Calculated properties

| compound | symmetry | case | theory | result |
|---|---|---|---|---|
| FeGeS | P2$_{1}$/c, no. 14 | 57Fe nuclear gamma resonance (NGR) spectrum | r²SCAN | Fe Mössbauer isomer shift with respect to α-iron 0.29 mm/s; Fe quadrupole splitting 1.68 mm/s; electric field gradient V$_{zz}$ at Fe 8.74 ×10²¹ V/m²; Fe quadrupolar asymmetry parameter η$_{Q}$ 0.99 |
| FeGeSe | P2$_{1}$/c, no. 14 | 57Fe nuclear gamma resonance (NGR) spectrum | r²SCAN | Fe Mössbauer isomer shift with respect to α-iron 0.34 mm/s; Fe quadrupole splitting 1.63 mm/s; electric field gradient V$_{zz}$ at Fe 8.59 ×10²¹ V/m²; Fe quadrupolar asymmetry parameter η$_{Q}$ 0.95 |
| FeMnNpU | F$\bar{4}$3m, no. 216 | 57Fe nuclear gamma resonance (NGR) spectrum | r²SCAN | Fe Mössbauer isomer shift with respect to α-iron -0.10 mm/s; Fe quadrupole splitting 0.00 mm/s; sphere-integrated spin moment of Fe 2.55 μ_B |
| C$_{12}$H$_{8}$FeN$_{2}$ | P2$_{1}$/m, no. 11 | 57Fe nuclear gamma resonance (NGR) spectrum | r2SCAN+rVV10 | Fe Mössbauer isomer shift with respect to α-iron 0.40 mm/s; Fe quadrupole splitting 1.72 mm/s; electric field gradient V$_{zz}$ at Fe 10.3 ×10²¹ V/m²; Fe quadrupolar asymmetry parameter η$_{Q}$ 0.09 |